{"compound": "O-vacancy defect with NH added, near the a-Al₂O₃/a-SiO₂ heterointerface", "system": "0.6 Å from interface 1 on the amorphous Al₂O₃ side", "method": "hybrid DFT (HSE06)", "remark": "one site in one model", "net spin moment (charge state +1) [μB]": 1, "largest Hirshfeld spin of one atom, on N (charge state +1) [μB]": 0.74}
{"compound": "V_Si near the HfO₂/Si(001) interface", "system": "1.6 Å into the Si from interface 2, the lower (001) face of Si against HfO2, at a site bonded to 4 Si", "method": "hybrid DFT (HSE06)", "remark": "one site in one model", "net spin moment (charge state -2) [μB]": 0.00, "shortest distance across the vacancy, Si-Si (charge state -2) [Å]": 2.96}